With PBE0-D3(BJ), we obtain for the gas-phase reaction Ta(NEt)I3 → Ta(NEt)I2 + I a Ta-I distance to the leaving ligand in the reactant of 2.642 Å, a total Wiberg-Mayer bond order to the leaving ligand of 1.03, a relaxed force constant of the bond that breaks of 184 N/m, a Bader charge on the leaving ligand in the reactant of -0.48 e and an electronic dissociation energy to unrelaxed fragments of 389 kJ/mol.